{"compound": "CuAl3As2Se2", "space_group": "P-4m2", "method": "PBEsol", "remark": "doubtful", "static dielectric constant ε_0": 11.1}
{"compound": "NbMnPd6", "space_group": "P4/mmm", "system": "under 10 GPa", "method": "HSE12", "bulk modulus B [GPa]": 228}
{"compound": "ScAgGe2", "space_group": "P4/nmm", "method": "HSE06", "remark": "without LO-TO splitting", "top zone-centre optical mode [cm-1]": 234}
{"compound": "MgSbTe2Cl", "space_group": "C2/m", "method": "mBEEF", "formation energy from the elements [eV atom⁻¹]": -0.78}
{"compound": "LaSc2Si4", "space_group": "Immm", "system": "-1.5% (001) biaxial strain", "method": "r2SCAN", "distance from Sc to its farthest first-shell neighbor [angstrom]": 2.850, "strain along the (001) plane normal [%]": 0.655}
{"compound": "NbAg2", "space_group": "P6/mmm", "method": "optPBE-vdW", "average volume per atom [Å^3/atom]": 17.6}
{"compound": "AgCuCl6", "space_group": "R-3", "system": "under 1.5 GPa", "method": "PBEsol+DMFT", "calculated VBM–CBM gap [eV]": 0.44}
{"compound": "La2Ni2SnSiAs2", "space_group": "P4mm", "system": "-1% (001) biaxial strain", "method": "r2SCAN", "strain along the (001) plane normal [%]": 0.848}